First-principles data

## HfTi3Se8 (P-3m1)
optPBE-vdW results
DOS near EF (about ±0.4 eV): 0.323 states/eV per atom
excess enthalpy over a mechanical mixture of P-3m1 HfSe2 and P-3m1 TiSe2: 11.49 meV atom⁻¹

## uranium nitride (Fm-3m, cubic)
DFT (PBEsol) results
magnetic moment: 0.54 μ_B/atom

## Al3PtCo2 (P2/m, monoclinic)
r2SCAN+rVV10 results
DOS near EF (about ±0.4 eV): 0.418 states/eV per atom

## Sn4GeTe5 (R-3m), (11-20) surface, 4.4 Å film
hybrid DFT (HSE06) results
theoretical band gap: 1.00 eV

## SrCuCrS3 (P21/m), neutral Sr vacancy, 24-atom cell
DFT (r2SCAN) results
avg. 1NN radial relaxation around the defect (+ outward, − inward): 0.003 Å
largest host-atom relaxation distance: 0.145 Å

## In2SbAsS6Se2 (P1, triclinic)
vdW-DF-cx results
electron effective mass: 0.41 m_0

## La2CaSi2 (P4/mbm, tetragonal), neutral La monovacancy (V_La), 30-atom cell, from the pure elements
DFT (PBEsol) results
E_form: 3.38 eV

## Gd2CuO4 (I4/mmm), (100) surface, 7.7 Å film
MACE-MPA-0 (machine-learned potential) results
E_surf: 1.09 J/m2

## AgMg3Sr4 (P4/mmm, tetragonal), (110) face, 5.7 Å film
HISS results
work function Φ: 2.63 eV

## Sr2InAs2 (Cmc21), (100) surface, 6.5 Å film
DFT (PBEsol) results
average nearest-neighbour interatomic distance: 2.822 Å
distance between the top and bottom atomic planes of the slab: 4.747 Å
min. internuclear distance: 2.565 Å

## Sn3HfO8 (Cm, monoclinic), neutral O self-interstitial (O_i), 36-atom cell, from the pure elements
r2SCAN+D3(BJ)-ATM results
E_form: 1.39 eV

## Hg2Cd2SSe3 (P3m1, trigonal), Te substituting for S (Te_S), 1 in 4
HSE12+SOC results
theoretical largest eigenvalue gap in the neighborhood of the Fermi level: 0.807 eV
theoretical energy of the lowest unoccupied state relative to the highest occupied state: 0.807 eV

## Mo2CoNiSi2 (R3m), Zn substituting for Si (4-fold site), 1 in 8
vdW-DF2 results
DOS near EF (about ±0.4 eV): 1.156 states/eV per atom

## Ni4PdPt4Fe3 (Pm, monoclinic), neutral Pt-on-Ni antisite (Pt_Ni) (next to 4 Fe, 2 Ni, 2 Pd and 4 Pt), 24-atom cell, from the pure elements
DFT (r2SCAN) results
E_form: 0.00 eV

## Mo3WSe7Te (P3m1, trigonal), Bi substituting for W (Bi_W), 1 in 4
r2SCAN+D3(BJ)-ATM results
energy of substitution: 5.13 eV

## Sb4SSeTe4 (Cm, monoclinic)
r2SCAN+D3(BJ) results
cell length a: 20.11 Å
lattice constant b: 4.175 Å
lattice constant c: 7.233 Å
ρ: 6.109 g/cc
average nearest-neighbour interatomic distance: 2.876 Å
interaxial angle β in the conventional cell: 97.05 deg

## Pd9Cr2Sb (P4/mmm, tetragonal)
DFT (r2SCAN) results
DOS near EF (about ±0.4 eV): 0.916 states/eV per atom
spin polarization ratio near the Fermi energy: 43.08 %
max. atomic spin moment ms: 3.461 μB

## Cs5H4Br (C2/m)
hybrid DFT (HSE06) results
cell volume per atom: 36.8 Å³ per atom

## Bi3GaHf2 (P-4m2, tetragonal), neutral Bi monovacancy (V_Bi) (5-fold site), 24-atom cell, from the pure elements
r2SCAN+D3(BJ)-ATM results
E_form: 2.58 eV

## VTiMnSe4 (P1, triclinic), Sn substituting for Ti (Sn_Ti), 1 in 4
DFT (r2SCAN) results
energy of substitution: 3.08 eV

## Pd3TiSr2As4 (P-4m2, tetragonal), Ba substituting for Sr (Ba_Sr), 25% Ba
DFT (PBEsol) results
DOS near EF (about ±0.4 eV): 0.502 states/eV per atom

## Ti8C3N2 (C2/m, monoclinic), (110) face, 10.2 Å film
hybrid DFT (HSE06) results
DOS near EF (about ±0.2 eV): 0.503 states/eV per atom

## Ag3PtMg2O6 (C2/m, monoclinic)
DFT (PBEsol) results
ΔHf: -1.18 eV atom⁻¹

## KNa2Ga3Te6 (C2/m)
PET-MAD-S 1.6 (machine-learned potential) results
cell volume per atom: 28.9 Å³ per atom

## Ti7AgZn6O21 (P1, triclinic), close pair
hybrid DFT (HSE06) results
theoretical largest eigenvalue gap in the neighborhood of the Fermi level: 2.660 eV
theoretical energy of the lowest unoccupied state relative to the highest occupied state: 1.187 eV

## PtLaI (P-3m1, trigonal)
PET-MAD-S 1.6+D3(BJ) (machine-learned potential) results
remark: doubtful: it relaxed to a cell whose proportions differ from the given one's by over 8%
G_VRH: 7.75 GPa
VRH Young's modulus: 21.49 GPa
elastic stiffness coefficient c11: 63.44 GPa
elastic stiffness coefficient c12: 52.46 GPa
elastic stiffness coefficient c13: 14.66 GPa
elastic stiffness coefficient c33: 31.70 GPa

## NiPtFe4 (Pmmm, orthorhombic), (110) face, 8.3 Å film
DFT (PBEsol) results
remark: doubtful
magnetic moment: 2.03 μ_B/atom

## Sb3AsSe6 (P21/m), sheet, 2 layers
DFT (LDA) results
electron affinity χ: 4.80 eV

## InRh2Ba (R-3m, rhombohedral), (10-10) face, 8.0 Å film
r2SCAN+SOC results
work function Φ: 3.32 eV

## thortveitite-type scandium pyrogermanate, P substituting for O (P_O) (site 2 of 3), 1 in 21
r2SCANh results
theoretical largest eigenvalue gap in the neighborhood of the Fermi level: 2.018 eV
theoretical energy of the lowest unoccupied state relative to the highest occupied state: 2.018 eV
total magnetic moment per cell: 1 μB
max. atomic spin moment ms: 0.397 μB

## La4Te3S (R-3m, rhombohedral), (11-20) face, 10.9 Å film
DFT (PBEsol) results
DOS near EF (about ±0.2 eV): 0.795 states/eV per atom

## MoNb4, (110)-oriented film, about 10 Å thick ({310} on the underlying cubic axes), with W for the outermost Nb
DFT (PBEsol) results
theoretical band gap: 0.00 eV